We ran harmonic transition-state theory on optB88-vdW//rev-vdW-DF2 on dissociation of adsorbed cyclo[C(CH(CH$_{3}$)$_{2}$)CH$_{2}$CH$_{2}$CH(CH$_{3}$)CHCH] into cyclo[C(CH(CH$_{3}$)$_{2}$)CH$_{2}$CH$_{2}$C(CH$_{3}$)CHCH]* and H* on Ru(10$\bar{1}$1) (remark: the same calculation in rev-vdW-DF2 missed its lab check on barriers) and found that its decadic logarithm of the forward rate coefficient in s⁻¹ at 200 °C is 12.5, its decadic logarithm of the forward rate coefficient in s⁻¹ at 300 °C is 12.7, its decadic logarithm of the forward rate coefficient in s⁻¹ at 400 °C is 12.8 and its log₁₀(k_−1/s⁻¹), reverse step, per site with θ = 1 for each reacting adsorbate, T = 300 °C is 7.1.

We ran harmonic transition-state theory on optB88-vdW//rev-vdW-DF2 on the reaction Ni(CH3CH(CH3)NC(CH2)NCH(CH3)CH3)(iPr-amd)* → Ni(iPr-amd)* + CH3CH(CH3)NC(CH2)NCH(CH3)CH3* on Si-terminated NiSi2(111) (iPr-amd: N,N'-diisopropylacetamidinate) (remark: the same calculation in rev-vdW-DF2 missed its lab check on barriers; close to its periodic image, so may depend on the cell's size) and found that its decadic logarithm of the forward rate coefficient in s⁻¹ at 200 °C is 11.0, its decadic logarithm of the forward rate coefficient in s⁻¹ at 300 °C is 11.3, its decadic logarithm of the forward rate coefficient in s⁻¹ at 400 °C is 11.5 and its log₁₀(k_−1/s⁻¹), reverse step, per site with θ = 1 for each reacting adsorbate, T = 300 °C is -0.3.

We ran harmonic transition-state theory on RPBE//rev-vdW-DF2 on the dissociation of adsorbed RhO(CH$_{2}$CHCHCH$_{2}$) into adsorbed Rh(CH$_{2}$CHCHCH$_{2}$) and O on Rh(111) (remark: the saddle has no imaginary mode on a rigid slab; DFT didn't follow the whole path) and found that its decadic logarithm of the forward rate coefficient in s⁻¹ at 200 °C is 13.0, its decadic logarithm of the forward rate coefficient in s⁻¹ at 300 °C is 13.1, its decadic logarithm of the forward rate coefficient in s⁻¹ at 400 °C is 13.0 and its log₁₀(k_−1/s⁻¹), reverse step, per site with θ = 1 for each reacting adsorbate, T = 300 °C is 10.9.

We ran harmonic transition-state theory on rev-vdW-DF2 on the dissociation of adsorbed Ta(NH)Cl$_{5}$ to adsorbed TaCl$_{5}$ and NH on N-terminated ε-TaN(10$\bar{1}$1) (remark: this method missed its lab check on barriers; further bonds break past the saddle) and found that its decadic logarithm of the forward rate coefficient in s⁻¹ at 200 °C is -3.8, its decadic logarithm of the forward rate coefficient in s⁻¹ at 300 °C is -0.7, its decadic logarithm of the forward rate coefficient in s⁻¹ at 400 °C is 1.4 and its log₁₀(k_−1/s⁻¹), reverse step, per site with θ = 1 for each reacting adsorbate, T = 300 °C is -12.7.

When Al(CH$_{3}$)$_{2}$Cl(a) → Al(CH$_{3}$)Cl(a) + CH$_{3}$(a) on the copper (111) surface is calculated with harmonic transition-state theory on optB88-vdW//rev-vdW-DF2 (remark: the same calculation in rev-vdW-DF2 missed its lab check on barriers), the decadic logarithm of the forward rate coefficient in s⁻¹ at 200 °C is 7.1, the decadic logarithm of the forward rate coefficient in s⁻¹ at 300 °C is 8.1, the decadic logarithm of the forward rate coefficient in s⁻¹ at 400 °C is 8.8, the log₁₀(k_−1/s⁻¹), reverse step, per site with θ = 1 for each reacting adsorbate, T = 300 °C is 11.2 and the log10 of the reaction probability per incident gas molecule at 300 °C is -0.2.

We ran harmonic transition-state theory on r2SCAN+rVV10//rev-vdW-DF2 on the reaction AlH3(N(CH3)3)* → AlH2(N(CH3)3)* + H* on Mo(110) (remark: the same calculation in rev-vdW-DF2 missed its lab check on barriers; it probably has a faster way to split) and found that its decadic logarithm of the forward rate coefficient in s⁻¹ at 200 °C is 12.6, its decadic logarithm of the forward rate coefficient in s⁻¹ at 300 °C is 12.7, its decadic logarithm of the forward rate coefficient in s⁻¹ at 400 °C is 12.7, its log₁₀(k_−1/s⁻¹), reverse step, per site with θ = 1 for each reacting adsorbate, T = 300 °C is 10.6 and its log10 of the reaction probability per incident gas molecule at 300 °C is 0.0.

When the reaction TiCp(NH)Cl3* → TiCp(NH)Cl2* + Cl* on N/Ti-terminated TiN(100) is calculated with harmonic transition-state theory on r2SCAN+rVV10//rev-vdW-DF2 (remark: the same calculation in rev-vdW-DF2 missed its lab check on barriers), the decadic logarithm of the forward rate coefficient in s⁻¹ at 200 °C is 7.4, the decadic logarithm of the forward rate coefficient in s⁻¹ at 300 °C is 8.4, the decadic logarithm of the forward rate coefficient in s⁻¹ at 400 °C is 9.1 and the log₁₀(k_−1/s⁻¹), reverse step, per site with θ = 1 for each reacting adsorbate, T = 300 °C is 8.5.

When the dissociation step *Ni(C$_{2}$H$_{5}$)Cl → *NiCl + *C$_{2}$H$_{5}$ on the (110) facet of NiAl terminated by both Al and Ni is calculated with harmonic transition-state theory on rev-vdW-DF2 (remark: this method missed its lab check on barriers), the decadic logarithm of the forward rate coefficient in s⁻¹ at 200 °C is 5.3, the decadic logarithm of the forward rate coefficient in s⁻¹ at 300 °C is 6.5, the decadic logarithm of the forward rate coefficient in s⁻¹ at 400 °C is 7.3 and the log₁₀(k_−1/s⁻¹), reverse step, per site with θ = 1 for each reacting adsorbate, T = 300 °C is 10.6.

When WO$_{2}$(ads) → WO(ads) + O(ads) on Si-terminated tetragonal WSi$_{2}$(112) is calculated with harmonic transition-state theory on rev-vdW-DF2 (remark: this method missed its lab check on barriers; the surface itself rearranges), the decadic logarithm of the forward rate coefficient in s⁻¹ at 200 °C is -1.3, the decadic logarithm of the forward rate coefficient in s⁻¹ at 300 °C is 1.3, the decadic logarithm of the forward rate coefficient in s⁻¹ at 400 °C is 3.2 and the log₁₀(k_−1/s⁻¹), reverse step, per site with θ = 1 for each reacting adsorbate, T = 300 °C is 2.9.

When the reaction Ti(N(CH3)2)2Cl2* + H* → Ti(N(CH3)2)2Cl* + HCl* on Si-terminated C54-TiSi2(111) is calculated with harmonic transition-state theory on RPBE//rev-vdW-DF2, the log₁₀(k$_{1}$/s⁻¹), forward step, per site with θ = 1 for each adsorbed reactant, T = 200 °C is -4.0, the log₁₀(k$_{1}$/s⁻¹), forward step, per site with θ = 1 for each adsorbed reactant, T = 300 °C is -0.9, the log₁₀(k$_{1}$/s⁻¹), forward step, per site with θ = 1 for each adsorbed reactant, T = 400 °C is 1.2 and the log₁₀(k_−1/s⁻¹), reverse step, per site with θ = 1 for each reacting adsorbate, T = 300 °C is 6.3.

We ran harmonic transition-state theory on r2SCAN+rVV10//rev-vdW-DF2 on Si* + Ta(CH$_{3}$)$_{3}$Cl$_{2}$* → SiCl* + Ta(CH$_{3}$)$_{3}$Cl* on Si-terminated TaSi$_{2}$(10$\bar{1}$2) (remark: the same calculation in rev-vdW-DF2 missed its lab check on barriers; a lower path, on which other bonds change too, may exist) and found that its log₁₀(k$_{1}$/s⁻¹), forward step, per site with θ = 1 for each adsorbed reactant, T = 200 °C is -3.4, its log₁₀(k$_{1}$/s⁻¹), forward step, per site with θ = 1 for each adsorbed reactant, T = 300 °C is -0.6, its log₁₀(k$_{1}$/s⁻¹), forward step, per site with θ = 1 for each adsorbed reactant, T = 400 °C is 1.5 and its log₁₀(k_−1/s⁻¹), reverse step, per site with θ = 1 for each reacting adsorbate, T = 300 °C is -4.4.

We ran harmonic transition-state theory on RPBE//rev-vdW-DF2 on OSiO(a) → SiO(a) + O(a) on NiSi(111)-Ni/Si (remark: the barrier may be too low, as DFT didn't follow the whole path) and found that its decadic logarithm of the forward rate coefficient in s⁻¹ at 200 °C is 8.2, its decadic logarithm of the forward rate coefficient in s⁻¹ at 300 °C is 9.0, its decadic logarithm of the forward rate coefficient in s⁻¹ at 400 °C is 9.5 and its log₁₀(k_−1/s⁻¹), reverse step, per site with θ = 1 for each reacting adsorbate, T = 300 °C is 6.9.

We ran harmonic transition-state theory on RPBE//rev-vdW-DF2 on the splitting of surface-bound MoO$_{2}$(NH)Cl$_{2}$ into surface-bound MoO$_{2}$(NH)Cl and one chlorine adatom on the (001) face of beta-Mo$_{2}$N terminated by molybdenum and nitrogen and found that its decadic logarithm of the forward rate coefficient in s⁻¹ at 200 °C is 12.3, its decadic logarithm of the forward rate coefficient in s⁻¹ at 300 °C is 12.5 and its decadic logarithm of the forward rate coefficient in s⁻¹ at 400 °C is 12.6.

When the reaction Mo(Cp)* → Mo* + (Cp)* on Si-terminated tetragonal MoSi2(112) is calculated with harmonic transition-state theory on rev-vdW-DF2 (remark: this method missed its lab check on barriers; a much lower path may exist), the decadic logarithm of the forward rate coefficient in s⁻¹ at 200 °C is -17.6, the decadic logarithm of the forward rate coefficient in s⁻¹ at 300 °C is -12.2 and the decadic logarithm of the forward rate coefficient in s⁻¹ at 400 °C is -8.4.

When the reaction SiHI* → SiI* + H* on Si-terminated Mo3Si(110) is calculated with harmonic transition-state theory on optB88-vdW//rev-vdW-DF2 (remark: the same calculation in rev-vdW-DF2 missed its lab check on barriers), the decadic logarithm of the forward rate coefficient in s⁻¹ at 200 °C is 9.2, the decadic logarithm of the forward rate coefficient in s⁻¹ at 300 °C is 9.8 and the decadic logarithm of the forward rate coefficient in s⁻¹ at 400 °C is 10.3.

We ran harmonic transition-state theory on optB88-vdW//rev-vdW-DF2 on the elementary step SiF$_{4}$* → SiF$_{3}$* + F* on the Si-terminated (011) surface of IrSi (axes b < a < c) (remark: the same calculation in rev-vdW-DF2 missed its lab check on barriers) and found that its decadic logarithm of the forward rate coefficient in s⁻¹ at 200 °C is 5.1, its decadic logarithm of the forward rate coefficient in s⁻¹ at 300 °C is 6.3, its decadic logarithm of the forward rate coefficient in s⁻¹ at 400 °C is 7.1, its log₁₀(k_−1/s⁻¹), reverse step, per site with θ = 1 for each reacting adsorbate, T = 300 °C is -3.9 and its log10 of the reaction probability per incident gas molecule at 300 °C is -6.1.

We ran harmonic transition-state theory on optB88-vdW//rev-vdW-DF2 on the reaction Al(N(CH3)2)3* → Al(N(CH3)2)2* + N(CH3)2* on Al/Rh-terminated RhAl(110) precovered with 12.4 F per nm² (slab area 1.77 × 10⁻¹⁴ cm² per cell) (remark: the same calculation in rev-vdW-DF2 missed its lab check on clean surfaces' barriers; the surface itself rearranges; the layer rearranges into a higher form than its reference, and a lower one may exist; an adsorbed state may be short-lived; the layer has a lower arrangement that the search missed; the layer rearranges into a lower form than its reference; may include a further rebuilding of the surface; may be too fast, as any rise to the separated fragments isn't counted) and found that its decadic logarithm of the forward rate coefficient in s⁻¹ at 200 °C is 8.8, its decadic logarithm of the forward rate coefficient in s⁻¹ at 300 °C is 9.4 and its decadic logarithm of the forward rate coefficient in s⁻¹ at 400 °C is 9.8.

When the reaction Ir(acac)(CO)* → Ir(CO)* + acac* on Al/Ir-terminated IrAl(110) (acac: acetylacetonate) is calculated with harmonic transition-state theory on r2SCAN+rVV10//rev-vdW-DF2 (remark: the same calculation in rev-vdW-DF2 missed its lab check on barriers; the barrier may be far too high, as the path may not begin at the reactant's lowest pose), the decadic logarithm of the forward rate coefficient in s⁻¹ at 200 °C is 3.3, the decadic logarithm of the forward rate coefficient in s⁻¹ at 300 °C is 5.3, the decadic logarithm of the forward rate coefficient in s⁻¹ at 400 °C is 6.7 and the log₁₀(k_−1/s⁻¹), reverse step, per site with θ = 1 for each reacting adsorbate, T = 300 °C is 6.7.

We ran harmonic transition-state theory on rev-vdW-DF2 on SiI$_{3}$N(CH$_{3}$)$_{2}$(ads) → SiI$_{2}$N(CH$_{3}$)$_{2}$(ads) + I(ads) on Si-terminated NbSi$_{2}$(10$\bar{1}$2) (remark: this method missed its lab check on barriers; further bonds break past the saddle) and found that its decadic logarithm of the forward rate coefficient in s⁻¹ at 200 °C is 11.6, its decadic logarithm of the forward rate coefficient in s⁻¹ at 300 °C is 11.7, its decadic logarithm of the forward rate coefficient in s⁻¹ at 400 °C is 11.8, its log₁₀(k_−1/s⁻¹), reverse step, per site with θ = 1 for each reacting adsorbate, T = 300 °C is -3.3 and its log10 of the reaction probability per incident gas molecule at 300 °C is 0.0.

When the reaction SiCl3F* → SiCl3* + F* on Co/Si-terminated CoSi(100) is calculated with harmonic transition-state theory on optB88-vdW//rev-vdW-DF2 (remark: the same calculation in rev-vdW-DF2 missed its lab check on barriers; DFT didn't follow the whole path), the decadic logarithm of the forward rate coefficient in s⁻¹ at 200 °C is 8.3, the decadic logarithm of the forward rate coefficient in s⁻¹ at 300 °C is 9.1, the decadic logarithm of the forward rate coefficient in s⁻¹ at 400 °C is 9.6, the log₁₀(k_−1/s⁻¹), reverse step, per site with θ = 1 for each reacting adsorbate, T = 300 °C is 2.6 and the log10 of the reaction probability per incident gas molecule at 300 °C is -1.9.

When the dissociation of adsorbed CH$_{3}$CH$_{2}$CHC into adsorbed CH$_{2}$CH$_{2}$CHC and H on Ir(211) is calculated with harmonic transition-state theory on rev-vdW-DF2 (remark: this method missed its lab check on barriers), the decadic logarithm of the forward rate coefficient in s⁻¹ at 200 °C is 9.2, the decadic logarithm of the forward rate coefficient in s⁻¹ at 300 °C is 9.7, the decadic logarithm of the forward rate coefficient in s⁻¹ at 400 °C is 10.1 and the log₁₀(k_−1/s⁻¹), reverse step, per site with θ = 1 for each reacting adsorbate, T = 300 °C is 6.1.

We ran harmonic transition-state theory on optB88-vdW//rev-vdW-DF2 on cleavage of hydrogen from surface-bound CH$_{3}$CH(CH$_{3}$)NH$_{2}$, with CH$_{3}$CH(CH$_{3}$)NH and H both staying adsorbed, on θ-CuAl$_{2}$(001) terminated by aluminum (remark: the same calculation in rev-vdW-DF2 missed its lab check on barriers) and found that its decadic logarithm of the forward rate coefficient in s⁻¹ at 200 °C is 6.0, its decadic logarithm of the forward rate coefficient in s⁻¹ at 300 °C is 7.3, its decadic logarithm of the forward rate coefficient in s⁻¹ at 400 °C is 8.2, its log₁₀(k_−1/s⁻¹), reverse step, per site with θ = 1 for each reacting adsorbate, T = 300 °C is 2.0 and its log10 of the reaction probability per incident gas molecule at 300 °C is -0.2.

When the surface reaction SiHCl$_{3}$_ad → SiCl$_{3}$_ad + H_ad on Si-terminated CoSi$_{2}$(111) in the presence of 9.0 coadsorbed Cl per nm² (slab area 1.12 × 10⁻¹⁴ cm² per cell) is calculated with harmonic transition-state theory on optB88-vdW//rev-vdW-DF2 (remark: the same calculation in rev-vdW-DF2 missed its lab check on clean surfaces' barriers; the surface itself rearranges; the barrier may be too high, as the path starts above the reactants' lowest state; the layer rearranges into a higher form than its reference, and a lower one may exist; may include a further rebuilding of the surface; may be too fast, as any rise to the separated fragments isn't counted), the decadic logarithm of the forward rate coefficient in s⁻¹ at 200 °C is -17.1, the decadic logarithm of the forward rate coefficient in s⁻¹ at 300 °C is -12.2 and the decadic logarithm of the forward rate coefficient in s⁻¹ at 400 °C is -8.7.

When the reaction CH2NH2* → CHNH2* + H* on Ni(111) is calculated with harmonic transition-state theory on RPBE//rev-vdW-DF2, the decadic logarithm of the forward rate coefficient in s⁻¹ at 200 °C is 6.3, the decadic logarithm of the forward rate coefficient in s⁻¹ at 300 °C is 7.5, the decadic logarithm of the forward rate coefficient in s⁻¹ at 400 °C is 8.3 and the log₁₀(k_−1/s⁻¹), reverse step, per site with θ = 1 for each reacting adsorbate, T = 300 °C is 7.9.

When SiF(CH$_{3}$)$_{2}$(a) → SiFCH$_{3}$(a) + CH$_{3}$(a) on the tungsten (110) surface is calculated with harmonic transition-state theory on optB88-vdW//rev-vdW-DF2 (remark: the same calculation in rev-vdW-DF2 missed its lab check on barriers), the decadic logarithm of the forward rate coefficient in s⁻¹ at 200 °C is 6.9, the decadic logarithm of the forward rate coefficient in s⁻¹ at 300 °C is 7.9, the decadic logarithm of the forward rate coefficient in s⁻¹ at 400 °C is 8.7 and the log₁₀(k_−1/s⁻¹), reverse step, per site with θ = 1 for each reacting adsorbate, T = 300 °C is 4.6.

We ran harmonic transition-state theory on RPBE//rev-vdW-DF2 on CH$_{2}$NH$_{2}$* → CH$_{2}$* + NH$_{2}$* on the Si-terminated HfSi(210) surface (b < c < a) and found that its decadic logarithm of the forward rate coefficient in s⁻¹ at 200 °C is 4.3, its decadic logarithm of the forward rate coefficient in s⁻¹ at 300 °C is 5.9, its decadic logarithm of the forward rate coefficient in s⁻¹ at 400 °C is 7.1 and its log₁₀(k_−1/s⁻¹), reverse step, per site with θ = 1 for each reacting adsorbate, T = 300 °C is -0.3.

We ran harmonic transition-state theory on optB88-vdW//rev-vdW-DF2 on the dissociation of SiHCl* into SiH* and Cl* on the Si-terminated TiSi(210) surface (lattice parameters b < c < a) (remark: the same calculation in rev-vdW-DF2 missed its lab check on barriers) and found that its decadic logarithm of the forward rate coefficient in s⁻¹ at 200 °C is 12.0, its decadic logarithm of the forward rate coefficient in s⁻¹ at 300 °C is 12.1, its decadic logarithm of the forward rate coefficient in s⁻¹ at 400 °C is 12.2 and its log₁₀(k_−1/s⁻¹), reverse step, per site with θ = 1 for each reacting adsorbate, T = 300 °C is 11.4.

We ran harmonic transition-state theory on optB88-vdW//rev-vdW-DF2 on the reaction Sc(CH3CH(CH2)CH3)Cp2* → ScCp2* + CH3CH(CH2)CH3* on Al/Sc-terminated Al3Sc(111) (remark: the same calculation in rev-vdW-DF2 missed its lab check on barriers; a pose with a barely broken bond is lower) and found that its decadic logarithm of the forward rate coefficient in s⁻¹ at 200 °C is 11.6, its decadic logarithm of the forward rate coefficient in s⁻¹ at 300 °C is 11.9 and its decadic logarithm of the forward rate coefficient in s⁻¹ at 400 °C is 12.2.

We ran harmonic transition-state theory on RPBE//rev-vdW-DF2 on CH$_{3}$CH$_{2}$CH$_{3}$(a) → CH$_{3}$CH$_{2}$CH$_{2}$(a) + H(a) on HfN(100)-Hf/N (remark: the program warned about an electronic state; the reactant is unbound in this method, so this means little) and found that its decadic logarithm of the forward rate coefficient in s⁻¹ at 200 °C is -1.7, its decadic logarithm of the forward rate coefficient in s⁻¹ at 300 °C is 0.7 and its decadic logarithm of the forward rate coefficient in s⁻¹ at 400 °C is 2.4.